GGA-PBEsol run on GaGeLaRh2 (I4mm), point defect Al(Ga), 1 in every 5 substituted finished: substitutional energy = -0.1 eV
PET-MAD-S 1.6 (machine-learned potential) run on Al2C3Hf2Ti3 (R3m), point defect N(C) (next to 6 Hf), 1 in every 12 substituted finished: substitutional energy = -1.9 eV
HSE run on Se6TeTi2, point defect Po(Te) in a sheet, 1 in every 5 substituted (remark: doubtful: it includes the strain energy of another functional's geometry) finished: substitutional energy = -0.2 eV
vdW-DF-cx run on K2CaCdSb2 (P-4m2), In substituting for Cd, 1 in 4 (remark: doubtful: it includes the strain energy of another functional's geometry) finished: substitutional energy = 0.5 eV
HSE run on CoPTa4 (I422), point defect C(P), 1 in every 4 substituted (remark: doubtful: it includes the strain energy of another functional's geometry) finished: substitutional energy = 3.3 eV
SOGGA run on Ga6P5Sb (P3m1), Zn substituting for Ga (site 3 of 6), 1 in 18 finished: substitutional energy = 0.3 eV
GGA-PBEsol run on As7In8Sb (R3), point defect N(As) (site 2 of 3), 1 in every 14 substituted finished: substitutional energy = 1.2 eV
HSE run on BaBiHK2 (P2/m), point defect La(Ba), 1 in every 6 substituted (remark: doubtful: it includes the strain energy of another functional's geometry) finished: substitutional energy = 1.1 eV